Computed values

[PBEsol] single Mg adatom on β-Si3N4(10-10) with 4.5 NH2 and 4.5 NH per nm², before reaction with the surface (remark: the same calculation in r2SCAN+rVV10 missed its lab check): binding energy against the free atom (positive if bound) = 0.26 eV